DFT results

When AlBiTaNbO8 (P2) is calculated with WC (remark: doubtful: the cell and its end members may not have kept one structure), the energy of mixing from Bi2TaNbO8 and Al2TaNbO8 in the P2 structure is 85.84 meV/atom.